DFT results

orthorhombic HfPbF6 (space group Cmme)
functional: r2SCAN meta-GGA
remark: without LO-TO splitting
highest zone-center phonon: 568 cm-1

orthorhombic Zn2PCl (space group Pna21)
functional: DD-r²SCANH with spin-orbit coupling
theoretical band gap: 3.64 eV

K4Cu3Sn20 (space group R3)
functional: DFT (PBEsol)
formation energy: -0.04 eV/atom

HfCl4 (space group P2/c)
functional: r²SCAN+rVV10
magnetic moment: 0.00 μB/atom